DFT results

r²SCAN run on cubic Fe8MnSb8Ta6Ti (space group F-43m, cubic) finished: bulk modulus = 162 GPa